Task: estimate the optB86b-vdW on r²SCAN geometries result for Bi migration by the vacancy mechanism in TaSi2 [P6222] (on Si's site, paired with a vacancy of Si, rich limits set by the pure elements or spontaneous vacancies, ignoring other compounds) (remark: the same calculation in r2SCAN missed its lab check; diffusion in real samples may be far faster).
Answer: activation energy of diffusion with equilibrium vacancies, Ta-rich 1.77 eV and activation energy of diffusion with equilibrium vacancies, Si-rich 2.45 eV

Q: What does RPBE on r²SCAN geometries give for Mg diffusion via vacancies in zirconium diboride [#191] (substitutional on the Zr site, paired with a Zr vacancy, chemical potentials limited by the elemental phases or spontaneous vacancy formation, competing compounds neglected) (remark: the same calculation in r2SCAN missed its lab check; may not be converged with the cell's size; diffusion in real samples may be far faster)?
A: The activation energy of diffusion with equilibrium vacancies, Zr-rich is 10.38 eV and the activation energy of diffusion with equilibrium vacancies, B-rich is 7.39 eV.

Q: What does optB86b-vdW on r²SCAN geometries give for La migration by the vacancy mechanism in NiAl [Pm-3m] (on Al's site, paired with a vacancy of Al, rich limits set by the pure elements or spontaneous vacancies, ignoring other compounds) (remark: the same calculation in r2SCAN missed its lab check; diffusion in real samples may be far faster)?
A: The activation energy of diffusion with equilibrium vacancies, Ni-rich is 1.89 eV and the activation energy of diffusion with equilibrium vacancies, Al-rich is 2.95 eV.

Task: estimate the DFT (r2SCAN) result for Re diffusion via vacancies in niobium nitride [#187] (substitutional on the Nb site, paired with a Nb vacancy, chemical potentials limited by the elemental phases or spontaneous vacancy formation, competing compounds neglected) (remark: this method missed its lab check; diffusion in real samples may be far faster).
Answer: activation energy of diffusion with equilibrium vacancies, Nb-rich 6.69 eV and activation energy of diffusion with equilibrium vacancies, N-rich 4.04 eV

Task: estimate the optB86b-vdW on r²SCAN geometries result for Co diffusion via vacancies in titanium disilicide [#63] (on the Si site, paired with a V_Si, axes a < c < b, rich limits from the pure elements or spontaneous vacancy formation, competing phases ignored) (remark: the same calculation in r2SCAN missed its lab check; diffusion in real samples may be far faster).
Answer: activation energy of diffusion with equilibrium vacancies, Ti-rich 1.37 eV and activation energy of diffusion with equilibrium vacancies, Si-rich 2.21 eV

Q: What does PBEsol on r²SCAN geometries give for Rh diffusion via vacancies in ruthenium monosilicide [#221] (substitutional on the Ru site, paired with a Ru vacancy, chemical potentials limited by the elemental phases or spontaneous vacancy formation, competing compounds neglected) (remark: the same calculation in r2SCAN missed its lab check; an upper bound; sensitive to the numerical settings; diffusion in real samples may be far faster)?
A: The activation energy of diffusion with equilibrium vacancies, Ru-rich is 5.40 eV and the activation energy of diffusion with equilibrium vacancies, Si-rich is 4.48 eV.

Task: estimate the RPBE on r²SCAN geometries result for W diffusion via vacancies in dinickel silicide [#62] (at a Ni lattice site with a paired Ni vacancy, cell axes ordered b < a < c, rich limits bounded by the pure elements or by spontaneously forming vacancies, no competing compounds included) (remark: the same calculation in r2SCAN missed its lab check; diffusion in real samples may be far faster).
Answer: activation energy of diffusion with equilibrium vacancies, Ni-rich 2.63 eV and activation energy of diffusion with equilibrium vacancies, Si-rich 1.86 eV

Q: What does DFT (r2SCAN) give for Sn diffusion via vacancies in zirconium disilicide [#63] (replacing Si, paired with a vacancy on the Si sublattice, axis lengths c < a < b, element-rich limits from the pure elements or spontaneous vacancy formation, ignoring other compounds) (remark: this method missed its lab check; diffusion in real samples may be far faster)?
A: The activation energy of diffusion with equilibrium vacancies, Zr-rich is 1.04 eV and the activation energy of diffusion with equilibrium vacancies, Si-rich is 1.84 eV.

Q: What does RPBE on r²SCAN geometries give for Ir diffusion via vacancies in dititanium nitride [#136] (substitutional on the Ti site, paired with a Ti vacancy, chemical potentials limited by the elemental phases or spontaneous vacancy formation, competing compounds neglected) (remark: the same calculation in r2SCAN missed its lab check; diffusion in real samples may be far faster)?
A: The activation energy of diffusion with equilibrium vacancies, Ti-rich is 5.10 eV and the activation energy of diffusion with equilibrium vacancies, N-rich is 3.32 eV.

Task: estimate the DFT (r2SCAN) result for Sn diffusion via vacancies in molybdenum phosphide [#187] (substitutional on the P site, paired with a P vacancy, chemical potentials limited by the elemental phases or spontaneous vacancy formation, competing compounds neglected) (remark: this method missed its lab check; diffusion in real samples may be far faster).
Answer: activation energy of diffusion with equilibrium vacancies, Mo-rich 3.87 eV and activation energy of diffusion with equilibrium vacancies, P-rich 5.28 eV

Task: estimate the optB86b-vdW on r²SCAN geometries result for Ni diffusion via vacancies in AlMo3 [#223] (substitutional on the Mo site, paired with a Mo vacancy, chemical potentials limited by the elemental phases or spontaneous vacancy formation, competing compounds neglected) (remark: the same calculation in r2SCAN missed its lab check; an upper bound; diffusion in real samples may be far faster).
Answer: activation energy of diffusion with equilibrium vacancies, Mo-rich 5.49 eV and activation energy of diffusion with equilibrium vacancies, Al-rich 5.19 eV

Task: estimate the RPBE on r²SCAN geometries result for Ta diffusion via vacancies in hafnium [#194] (substituting for Hf, as a complex with a vacant Hf site) (remark: the same calculation in r2SCAN missed its lab check on differences between solutes).
Answer: Q with thermal equilibrium vacancies 3.19 eV and diffusion activation energy at constant vacancy concentration 0.94 eV

Task: estimate the DFT (r2SCAN) result for Na migration by the vacancy mechanism in HfB2 [P6/mmm] (on Hf's site, paired with a vacancy of Hf, rich limits set by the pure elements or spontaneous vacancies, ignoring other compounds) (remark: this method missed its lab check; may not be converged with the cell's size; diffusion in real samples may be far faster).
Answer: activation energy of diffusion with equilibrium vacancies, Hf-rich 10.67 eV and activation energy of diffusion with equilibrium vacancies, B-rich 7.46 eV

Q: What does PBEsol on r²SCAN geometries give for Cd diffusion via vacancies in rhenium [#194] (substituting for Re, as a complex with a vacant Re site) (remark: the same calculation in r2SCAN missed its lab check on differences between solutes)?
A: The Q with thermal equilibrium vacancies is 4.98 eV and the diffusion activation energy at constant vacancy concentration is 1.49 eV.

Q: What does optB86b-vdW on r²SCAN geometries give for In migration by the vacancy mechanism in RuAl [Pm-3m] (on Al's site, paired with a vacancy of Al, rich limits set by the pure elements or spontaneous vacancies, ignoring other compounds) (remark: the same calculation in r2SCAN missed its lab check; a structure wasn't relaxed in its final electronic state; an upper bound; the vacancy wasn't relaxed in its final electronic state; diffusion in real samples may be far faster)?
A: The activation energy of diffusion with equilibrium vacancies, Ru-rich is 5.27 eV and the activation energy of diffusion with equilibrium vacancies, Al-rich is 6.53 eV.

Q: What does PBEsol on r²SCAN geometries give for Zr migration by the vacancy mechanism in Ni2Al3 [P-3m1] (on Ni's site, paired with a vacancy of Ni, rich limits set by the pure elements or spontaneous vacancies, ignoring other compounds) (remark: the same calculation in r2SCAN missed its lab check; an upper bound; diffusion in real samples may be far faster)?
A: The activation energy of diffusion with equilibrium vacancies, Ni-rich is 3.94 eV and the activation energy of diffusion with equilibrium vacancies, Al-rich is 2.38 eV.

Task: estimate the RPBE on r²SCAN geometries result for Re diffusion via vacancies in Al3Ru2 [#139] (substitutional on the Al site, paired with an Al vacancy, chemical potentials limited by the elemental phases or spontaneous vacancy formation, competing compounds neglected) (remark: the same calculation in r2SCAN missed its lab check; diffusion in real samples may be far faster).
Answer: activation energy of diffusion with equilibrium vacancies, Ru-rich 2.46 eV and activation energy of diffusion with equilibrium vacancies, Al-rich 3.58 eV

Q: What does DFT (r2SCAN) give for Ag diffusion via vacancies in platinum dialuminide [#225] (substitutional on the Al site, paired with an Al vacancy, chemical potentials limited by the elemental phases or spontaneous vacancy formation, competing compounds neglected) (remark: this method missed its lab check; diffusion in real samples may be far faster)?
A: The activation energy of diffusion with equilibrium vacancies, Pt-rich is 1.98 eV and the activation energy of diffusion with equilibrium vacancies, Al-rich is 3.43 eV.

Q: What does RPBE on r²SCAN geometries give for Sc diffusion via vacancies in iridium oxide [#136] (substitutional on the Ir site, paired with an Ir vacancy, chemical potentials limited by the elemental phases or spontaneous vacancy formation, competing compounds neglected) (remark: the same calculation in r2SCAN missed its lab check; diffusion in real samples may be far faster)?
A: The activation energy of diffusion with equilibrium vacancies, Ir-rich is 6.20 eV and the activation energy of diffusion with equilibrium vacancies, O-rich is 4.38 eV.

Q: What does DFT (r2SCAN) give for Cr diffusion via vacancies in titanium silicon carbide [#194] (substituting for Si, as a complex with a vacant Si site) (remark: this method missed its lab check; diffusion in real samples may be far faster)?
A: The activation energy for diffusion including the vacancy formation energy relative to bulk silicon is 2.87 eV.

Q: What does DFT (r2SCAN) give for Cd diffusion via vacancies in tantalum nitride [#187] (substitutional on the N site, paired with a N vacancy, chemical potentials limited by the elemental phases or spontaneous vacancy formation, competing compounds neglected) (remark: this method missed its lab check; may not be converged with the cell's size; a structure wasn't relaxed in its final electronic state; diffusion in real samples may be far faster)?
A: The activation energy of diffusion with equilibrium vacancies, Ta-rich is 5.50 eV and the activation energy of diffusion with equilibrium vacancies, N-rich is 8.15 eV.

Task: estimate the DFT (r2SCAN) result for Si diffusion via vacancies in AlOs [#221] (substitutional on the Al site, paired with an Al vacancy, chemical potentials limited by the elemental phases or spontaneous vacancy formation, competing compounds neglected) (remark: this method missed its lab check; an upper bound; diffusion in real samples may be far faster).
Answer: activation energy of diffusion with equilibrium vacancies, Os-rich 6.11 eV and activation energy of diffusion with equilibrium vacancies, Al-rich 6.99 eV

Q: What does PBEsol on r²SCAN geometries give for La diffusion via vacancies in AlCTa2 [#194] (substituting for Al, as a complex with a vacant Al site) (remark: the same calculation in r2SCAN missed its lab check; an upper bound; diffusion in real samples may be far faster)?
A: The activation energy for diffusion including the vacancy formation energy relative to bulk aluminum is 3.17 eV.

Task: estimate the DFT (r2SCAN) result for Bi diffusion via vacancies in niobium trialuminide [#139] (substitutional on the Al site, paired with an Al vacancy, chemical potentials limited by the elemental phases or spontaneous vacancy formation, competing compounds neglected) (remark: this method missed its lab check; diffusion in real samples may be far faster).
Answer: activation energy of diffusion with equilibrium vacancies, Nb-rich 2.10 eV and activation energy of diffusion with equilibrium vacancies, Al-rich 2.74 eV

Task: estimate the optB86b-vdW on r²SCAN geometries result for Hf diffusion via vacancies in tantalum carbide [#225] (substitutional on the Ta site, paired with a Ta vacancy, chemical potentials limited by the elemental phases or spontaneous vacancy formation, competing compounds neglected) (remark: the same calculation in r2SCAN missed its lab check; diffusion in real samples may be far faster).
Answer: activation energy of diffusion with equilibrium vacancies, Ta-rich 8.65 eV and activation energy of diffusion with equilibrium vacancies, C-rich 8.05 eV

Task: estimate the optB86b-vdW on r²SCAN geometries result for Sc diffusion via vacancies in tungsten [#223] (substituting for W, as a complex with a vacant W site) (remark: the same calculation in r2SCAN missed its lab check on differences between solutes).
Answer: Q with thermal equilibrium vacancies 6.38 eV and diffusion activation energy at constant vacancy concentration 2.77 eV

Q: What does optB86b-vdW on r²SCAN geometries give for Cu diffusion via vacancies in rhodium silicide [#62] (at a Rh lattice site with a paired Rh vacancy, cell axes ordered b < a < c, rich limits bounded by the pure elements or by spontaneously forming vacancies, no competing compounds included) (remark: the same calculation in r2SCAN missed its lab check; an upper bound; diffusion in real samples may be far faster)?
A: The activation energy of diffusion with equilibrium vacancies, Rh-rich is 5.19 eV and the activation energy of diffusion with equilibrium vacancies, Si-rich is 3.63 eV.

Q: What does PBEsol on r²SCAN geometries give for Sc diffusion via vacancies in titanium diboride [#191] (substitutional on the Ti site, paired with a Ti vacancy, chemical potentials limited by the elemental phases or spontaneous vacancy formation, competing compounds neglected) (remark: the same calculation in r2SCAN missed its lab check; may not be converged with the cell's size; diffusion in real samples may be far faster)?
A: The activation energy of diffusion with equilibrium vacancies, Ti-rich is 11.88 eV and the activation energy of diffusion with equilibrium vacancies, B-rich is 8.50 eV.

Q: What does PBEsol on r²SCAN geometries give for Zn migration by the vacancy mechanism in Ti2AlC [P63/mmc] (on Al's site, paired with a vacancy of Al) (remark: the same calculation in r2SCAN missed its lab check; diffusion in real samples may be far faster)?
A: The activation energy for diffusion including the vacancy formation energy relative to bulk aluminum is 3.82 eV.

Task: estimate the PBEsol on r²SCAN geometries result for Cd diffusion via vacancies in zirconium nitride [#225] (substitutional on the N site, paired with a N vacancy, chemical potentials limited by the elemental phases or spontaneous vacancy formation, competing compounds neglected) (remark: the same calculation in r2SCAN missed its lab check; diffusion in real samples may be far faster).
Answer: activation energy of diffusion with equilibrium vacancies, Zr-rich 3.36 eV and activation energy of diffusion with equilibrium vacancies, N-rich 6.33 eV

Q: What does PBEsol on r²SCAN geometries give for K diffusion via vacancies in niobium [#229] (substituting for Nb, as a complex with a vacant Nb site) (remark: the same calculation in r2SCAN missed its lab check on differences between solutes)?
A: The Q with thermal equilibrium vacancies is 2.76 eV and the diffusion activation energy at constant vacancy concentration is -0.10 eV.

Q: What does optB86b-vdW on r²SCAN geometries give for Cd migration by the vacancy mechanism in AuAl2 [Fm-3m] (on Al's site, paired with a vacancy of Al, rich limits set by the pure elements or spontaneous vacancies, ignoring other compounds) (remark: the same calculation in r2SCAN missed its lab check; diffusion in real samples may be far faster)?
A: The activation energy of diffusion with equilibrium vacancies, Au-rich is 1.93 eV and the activation energy of diffusion with equilibrium vacancies, Al-rich is 2.59 eV.